Simulation summary

## AlCuPd4 (C2/m)
r2SCAN results
mean net atomic charge of Pd from Bader analysis: -0.56 e
mean net atomic charge of Cu from Bader analysis: 0.22 e
mean net atomic charge of Al from Bader analysis: 2.02 e

## Ir2GeAs (Pmc21)
r2SCAN results
partial DOS of Ir 5d states at E_F per eV and Ir atom: 0.19
partial DOS of Ge 4s states at E_F per eV and Ge atom: 0.020
partial DOS of Ge 4p states at E_F per eV and Ge atom: 0.095
partial DOS of As 4s states at E_F per eV and As atom: 0.027
partial DOS of As 4p states at E_F per eV and As atom: 0.093

## SnAg4Ba (F-43m)
r2SCAN results
partial DOS of Ba 5d states at E_F per eV and Ba atom: 0.030
partial DOS of Ag 4d states at E_F per eV and Ag atom: 0.002
partial DOS of Sn 5s states at E_F per eV and Sn atom: 0.012
partial DOS of Sn 5p states at E_F per eV and Sn atom: 0.054

## PtRuNi3 (P-1)
r2SCAN results
ρ × λ (worst axis): 12.9 ×10⁻¹⁶ Ω m²
spin polarization P of the electric current: -5 %

## GdI4 (C2/m)
r2SCAN+rVV10 results
CBM effective mass: 1.40 mₑ

## NiBaH6 (R-3m)
r2SCAN results
energy separation between the two highest valence bands: 0.15 eV

## Mg2In2Sn3 (Cmmm)
r2SCAN results
atomic volume: 25.1 Å^3/atom

## LaNb2Ru2 (I4/mmm)
r2SCAN results
formation energy: -0.24 eV/atom

## Sc4B3C4 (Cmmm)
r2SCAN results
remark: metallic, and in good metals electrons carry most of the heat
B/G: 2.95
longitudinal acoustic velocity: 7.97 km s⁻¹
transverse wave speed c_T: 3.85 km s⁻¹
Debye sound velocity v_D: 4.33 km s⁻¹
Debye temperature: 575 K
minimum lattice thermal conductivity κ_min: 1.7 W/m·K

## AlOsFeNb (F-43m)
r2SCAN results
energy separation between the two highest valence bands: 0.00 eV

## Bi3HfNbO9 (P21)
r2SCAN shifted to the HSE06 gap + SOC results
n(589 nm, E ⊥ ab): 2.38
n_b(589 nm): 2.42
n (E ∥ a, λ = 589 nm): 2.44

## CdAc (Pm-3m)
r2SCAN results
formation energy: -0.34 eV/atom

## K2CsAsF6 (P21/c)
HSE06 results
theoretical smallest valence-to-conduction band separation at the same k-point: 5.79 eV
theoretical electronic band gap E_g with SOC included: 5.77 eV

## ZnNi3Ca4 (Pmm2)
r2SCAN results
density of electronic states at ε_F: 0.60 per eV per atom

## WNbCsO6 (Imma)
r2SCAN results
CBM effective mass: 1.00 mₑ

## Pb2NaIO6 (P21/c)
r2SCAN results
average Bader volume of Na: 7.7 Å^3
average Bader volume of Pb: 21.2 Å^3
average Bader volume of I: 8.3 Å^3
average Bader volume of O: 13.8 Å^3